DFT results

Hf3Zr3GaBi2 (P-62m) by DFT-r2SCAN -> formation energy -0.48 eV per atom
(100)-oriented VHfTaC3 surface (I4mm), 9.4 Å film by HISS+SOC (remark: doubtful: it includes the strain energy of another functional's geometry) -> surface energy 3.28 J/m²